DFT results

r2SCAN+U shifted to the HSE06 gap predicts that triclinic Br8 In2 Sr1 U1 [P-1, #2] has a refractive index at long wavelengths of 1.90, an electronic permittivity of 3.62, a refractive index at 589 nm of 2.02, a birefringence at long wavelengths of 0.104, a birefringence at 589 nm of 0.222 and an onset of direct absorption at 1 per μm of 2.20 eV.